Q: What does DFT-r2SCAN give for the (001) surface of Rh2Ni3 (space group Immm) (19.2 Å film)?
A: The mean distance to the nearest neighbour is 2.521 Å, the distance between the film's outermost nuclei is 17.85 Å and the shortest distance between two atoms is 2.491 Å.

Q: What does DFT-PBEsol give for a (111) film of IrRh3 (about 11 Å thick, with Sb for the outermost Ir)?
A: The mean distance to the nearest neighbour is 2.653 Å, the height between the outermost atoms is 9.397 Å and the distance from a replaced site to the nearest atom of the rest of the film is 2.705 Å.

Task: estimate the DFT-PBEsol result for a (010)-cut slab of CoIr (film thickness ca. 8 Å, {0001} surface in the underlying hexagonal setting, Ni substitution at the outermost Co positions).
Answer: mean distance to the nearest neighbour 2.534 Å, height between the outermost atoms 6.231 Å and distance from a replaced site to the nearest atom of the rest of the film 2.540 Å

Task: estimate the DFT-r2SCAN result for the LaMgPd2Zn (100) surface (space group I-4m2) (film 4.0 angstroms in thickness).
Answer: mean distance to the nearest neighbour 2.634 Å, distance between the film's outermost nuclei 3.003 Å and shortest distance between two atoms 2.532 Å